Computed values

According to MN15-L, ordered LiAlSe1.5Te0.5 (No. 5) has a calculated energy band gap of 2.90 eV.